| Formula | Symmetry | System | Functional | Remark | Result |
|---|---|---|---|---|---|
| the reaction Hacac* → acac* + H* on Co(0001) | - | Hacac: acetylacetone (enol), acac: acetylacetonate | r²SCAN+rVV10//rev-vdW-DF2 | not checked against measurements | ΔEr (each adsorbed species calculated separately) -0.98 eV |
| free pair of neutral titanium and nickel atoms | - | zero of energy at infinitely separated atoms, lowest electronic state obtained | scalar-relativistic MP2 | not checked against measurements | interatomic potential at 0.5 Å 1086.5 eV; interatomic potential at 0.6 Å 550.5 eV; interatomic potential at 0.7 Å 297.8 eV; interatomic potential at 0.8 Å 170.6 eV; interatomic potential at 0.9 Å 100.5 eV; interatomic potential at 1 Å 58.66 eV |
| a free-standing (001) film of 6 cation layers cut from monoclinic (P21/c) HfO2 | - | with 1 HCl taken up on each face per 26 Å² cell | r²SCAN+rVV10 | not checked against measurements | vertical distance from cation layer 1 to cation layer 2, counted from the surface and averaged over the upper and lower faces 2.548 angstrom; vertical distance from cation layer 2 to cation layer 3, counted from the surface and averaged over the upper and lower faces 2.581 angstrom; vertical distance from cation layer 3 to cation layer 4, counted from the surface and averaged over the upper and lower faces 2.579 angstrom |
| adsorbate-free GaN(10-10) | - | reaction B(C2H5)3(g) → B(C2H5)2* + C2H5* (dissociative adsorption; B(C2H5)2 goes to the N atom and C2H5 to the Ga atom) at two top atoms that surface each other across a trough (bare Ga and bare N), in-plane supercell area 1.32 nm² | rev-vdW-DF2//r²SCAN+rVV10 | not checked against measurements | E_ads of the unreacted molecule (negative = bound) -1.42 eV; ΔE_rxn from the separated reactants to the product -1.62 eV |
| atomic molybdenum adsorbed on suspended monolayer 2H-MoS₂ subjected to 2% equibiaxial tension | - | - | rev-vdW-DF2 | the same atoms are lower as another defect; such values missed their lab check | (0/+) thermodynamic transition level above the valence band edge 0.24 eV; donor ionization energy (0/+) 1.07 eV; ε(+1/0) vs. vacuum -5.82 eV; acceptor ionization energy (−/0) 1.36 eV; (−/0) thermodynamic transition level below the conduction band edge -0.04 eV; ε(0/-1) vs. vacuum -4.70 eV |
| nonpolar layered hexagonal AlN in which the layers are held flat and scandium substitutes for 33.3% of all cations while occupying only alternate basal layers | - | fully relaxed Al₃₂Sc₁₆N₄₈ supercell | HSE06 on r²SCAN+rVV10 geometries | not checked against measurements | valence-band maximum relative to that of the wurtzite phase, aligned at the anions 1.37 eV; E_CBM − E_CBM(wurtzite), aligned at the anions -0.05 eV |
| dissociative ionization of gaseous ClNO into NCl + O⁺ + 2 e⁻ by electron impact | - | - | ωB97M-V//ωB97X-D3(BJ) | not checked against measurements | thermochemical threshold at 0 K 19.06 eV |
| aqueous conversion of [Ti(C3H6NO2)(OH)3(H2O)] (distorted octahedral, singlet, ligand bound by 1 amine N and 1 carboxyl O) to [Ti(C3H7NO2)(OH)4] (trigonal bipyramidal, singlet, ligand bound by 1 carboxyl O, protonated at amine N) | - | balanced by liquid water; ligand, in any protonation state: β-alaninate | ωB97M-V/SMD//B3LYP-D4 with no outer waters | not checked against measurements | Gibbs energy change under standard-state conditions at 25 °C -2.7 kJ mol⁻¹ |
| a-TiO₂ (4.1 OH/nm²) | - | reaction C3H9Si* + H2 → C3H10Si + H* at a full inhibitor layer of (dimethylamino)trimethylsilane (bound by SiMe3(NMe2) + H* → SiC3H9* + C2H7N; 3.4 per nm²), 1.46 nm² supercell, gas pressure 10 Pa | transition-state theory on rev-vdW-DF2//r²SCAN+rVV10 | r2SCAN+rVV10 missed its lab check on layers' densities and losses; one patch of a glass that a learned potential made; with estimated vibrations | log10(r_net / s⁻¹) per site at 150 °C, competing reactions neglected -23.2; log10(r_net / s⁻¹) per site at 250 °C, competing reactions neglected -18.3; log10(r_net / s⁻¹) per site at 350 °C, competing reactions neglected -14.9; log10(r_net / s⁻¹) per site at 450 °C, competing reactions neglected -12.5 |
| ordered Hf₀.₅Zr₀.₅O₂ | Pc, monoclinic | W_Hf-Hᵢ associate, chemically ordered alloy, most stable configuration at every charge state | HSE06 | the supercell may bias an open shell's anisotropy; not checked against measurements | lowest principal value of the force dipole tensor at defect charge q = 0 (positive when it dilates the crystal) -4.9 eV; median of the three elastic dipole tensor eigenvalues for the defect with charge 0 (positive when the crystal tends to expand) -2.7 eV; largest principal value of the elastic dipole tensor in charge state 0 (positive for lattice expansion) -0.6 eV |
| a-InGaZnO₄ (cooling rate 270 K/ps) | - | Zn atom (bonded to 4 O at 1.94 to 2.10 Å), pristine structure from quench run 3 | HSE06 on r²SCAN geometries | such values missed their lab check; a learned potential made the glass | ⁶⁷Zn quadrupole coupling constant (C_Q) 25.6 MHz |
| the gas-phase reaction ZnH(OSiMe3) → ZnH + OSiMe3 | - | - | ωB97M-V//PBE0-D3(BJ) | not checked against measurements; unsure, as CCSD(T) disagrees | bond dissociation energy at 298 K (as an enthalpy) 445.9 kJ mol⁻¹; ΔrG (298 K, 1 bar) 402 kJ mol⁻¹; ΔrG (500 K, 1 bar) 370 kJ mol⁻¹; ΔrG (700 K, 1 bar) 339 kJ mol⁻¹ |
| clean Rh(111) | - | surface Rh atom (bonded to 9 Rh, and to Cl of the adsorbate; level with the adsorbate-free surface's top heavy atom; one of 6 alike) beside reacted InCl3 (split into ClIn (on Rh) and 2 × Cl (on Rh)), adsorbed at a surface density of 1.01 × 10¹⁴ per cm² | r²SCAN ΔSCF on r²SCAN+rVV10 geometries | its lab check passed, but had no case like this; other products may be lower | Rh 3d5/2 BE (vs. EF, one-point calibration to experiment) 306.90 eV; Rh 3d5/2 binding energy shift relative to the substrate peak -0.32 eV; initial-state part of BE(Rh 3d5/2) − BE(substrate Rh 3d5/2) -0.37 eV; Rh 3d5/2 final-state shift vs. the substrate line 0.05 eV |
| BaPdGe3 | I4mm | r2SCAN structure | r²SCAN + spin-orbit coupling + Boltzmann transport with a constant mean free path | not checked against measurements | transverse Lorentz-force magnetoresistance Δρ/ρ (mean over three axes, B × MFP = 100 T nm) 1.4 %; transverse Lorentz-force magnetoresistance Δρ/ρ (mean over three axes, B × MFP = 1000 T nm) 43 %; longitudinal orbital MR ratio [ρ(B) − ρ(0)]/ρ(0) at Bℓ = 100 T nm, three-axis mean 0.71 %; longitudinal orbital MR ratio [ρ(B) − ρ(0)]/ρ(0) at Bℓ = 1000 T nm, three-axis mean 15 % |
| α-cristobalite SiO₂(101) with single silanols (one OH per surface Si) at 4.9 per nm² | - | reaction O-InMe2* + NH3 → O-InMe(NH2)* + CH4 (co-reactant's ligand exchange; following O-H* + InMe3 → O-InMe2* + CH4; the grafted In is bonded to one O and one OH of the surface), in-plane supercell area 1.63 nm² | transition-state theory on rev-vdW-DF2//r²SCAN+rVV10 | r2SCAN+rVV10 missed its lab check on barriers | log10 of the reaction rate per free site in s⁻¹ from the gas at 1 Torr and 100 °C -2.0; log10 of the reaction rate per free site in s⁻¹ from the gas at 1 Torr and 200 °C -1.1; log10 of the reaction rate per free site in s⁻¹ from the gas at 1 Torr and 300 °C -0.5; log10 of the reaction rate per free site in s⁻¹ from the gas at 1 Torr and 400 °C -0.1; log10 of the rate constant in s⁻¹ from the adsorbed state at 100 °C -1.7; log10 of the rate constant in s⁻¹ from the adsorbed state at 200 °C 1.1 |
| otherwise H-terminated Si(110) | - | reaction SiH2Cl2(g) → SiH2Cl* + Cl* (dissociative adsorption; SiH2Cl goes to the Ge atom and Cl to the Si atom) at two bonded surface atoms (bare Si and bare Ge), in-plane supercell area 1.25 nm² | transition-state theory on r²SCAN+rVV10 | this method missed its lab check on barriers | log10 of the reaction rate per free site in s⁻¹ from the gas at 1 Torr and 400 °C 1.9; log10 of the reaction rate per free site in s⁻¹ from the gas at 1 Torr and 600 °C 1.7; log10 of the reaction rate per free site in s⁻¹ from the gas at 1 Torr and 800 °C 1.6; log10 of the reaction rate per free site in s⁻¹ from the gas at 1 Torr and 1000 °C 1.6; log10 of the rate constant in s⁻¹ from the adsorbed state at 400 °C 10.4; log10 of the rate constant in s⁻¹ from the adsorbed state at 600 °C 10.7 |
| bare Cu(111) | - | Hf(NO3)4 adsorbed on a full inhibitor layer of butanethiol (bound by BuSH → C4H9S* + ½ H2; 6.1 per nm²), 1.48 nm² cell | rev-vdW-DF2//r²SCAN+rVV10 | not checked against measurements | molecular adsorption energy, E(surface + molecule) − E(surface) − E(molecule) -0.67 eV |
| free-standing (100) slab of tetragonal (P42/nmc) ZrO₂ with 3 cation layers | - | indexed with a = 3.6 Å, b = 3.6 Å, c = 5.2 Å, no adsorbates | r²SCAN+rVV10 | not checked against measurements; the film left that phase as it relaxed, and what it became depends on the search | average bond length in cation layer 1 from the surface with the higher vacuum level 2.052 angstrom; average bond length in cation layer 2 from the surface with the higher vacuum level 2.085 angstrom; average bond length in cation layer 3 from the surface with the higher vacuum level 2.044 angstrom |
| an intermediate of the gas-phase ligand exchange Al(CH3)2Cl + AlH3 → AlH(CH3)Cl + AlH2(CH3) | - | singlet, with both the old and the new bonds | ωB97M-V//ωB97X-D3(BJ) | not checked against measurements | enthalpy at 298 K with respect to the infinitely separated reactants -102.9 kJ mol⁻¹ |
| a-In–Ga–Zn–O with cation ratio In:Ga:Zn = 2:1:1 | - | Zn atom (bonded to 6 O at 2.01 to 2.22 Å), pristine structure from quench run 2 | r2SCAN | such values missed their lab check; a learned potential made the glass | ⁶⁷Zn quadrupole coupling constant (C_Q) 14.8 MHz; EFG asymmetry parameter η 0.19 |
| bare Si(100) p(2×2) surface with tilted dimers | - | surface Si atom (bonded to 3 Si, and to C of the adsorbate; 0.2 Å below the adsorbate-free surface's top heavy atom) beside reacted AlEt3 (split into C4H10Al (on Si) and C2H5 (on Si)), adsorbed at a surface density of 0.85 × 10¹⁴ per cm² | HSE06 ΔSCF on r²SCAN+rVV10 geometries | its lab check passed, but had no case like this; other products may be lower | binding energy Eb of the silicon 2p3/2 level with respect to the vacuum level of the surface without adsorbates (calibrated to one measured line) 104.46 eV; Si 2p3/2 binding energy shift relative to the substrate peak 0.17 eV |
| a-In–Ga–Zn–O with cation ratio In:Ga:Zn = 1:2:1 | - | O atom (neighbours Ga at 1.93 Å (which has 4 O), In at 2.18 Å (5 O), In at 2.24 Å (6 O), In at 2.24 Å (5 O); 2.46 Å from the defect) at an O vacancy holding one H (charge +1; as H on metal; the missing O was bonded to 1 In, 2 Ga and 1 Zn; nearest metals Ga at 1.8 Å, In at 2.0 Å, Ga at 2.5 Å, Zn at 2.6 Å and Ga at 3.7 Å) | LAK on r²SCAN geometries | such values missed their lab check; a learned potential made the glass; the sign means little, as η is near 1 | oxygen-17 quadrupolar coupling C_Q 1.69 MHz; EFG asymmetry parameter η 0.90 |
| W(110) with one top-layer W atom replaced by Mo | - | - | rev-vdW-DF2 | - | z(Mo) − z(top atoms of clean surface) 0.01 angstrom; off-centre displacement of the molybdenum atom 0.01 angstrom; shortest d(Mo–W) 2.69 angstrom; net Bader charge of Mo 0.04 e; greatest distance moved by a host atom 0.01 angstrom |
| free pair of neutral selenium and krypton atoms | - | lowest state found, repulsive part of V(R), classical collision of moving Se with stationary Kr, lab-frame projectile energy | scalar-relativistic r²SCAN | not checked against measurements | stopping cross section due to elastic nuclear collisions at 194 eV 440 eV Å²; stopping cross section due to elastic nuclear collisions at 583 eV 797 eV Å²; stopping cross section due to elastic nuclear collisions at 1942 eV 1410 eV Å²; stopping cross section due to elastic nuclear collisions at 5827 eV 2220 eV Å² |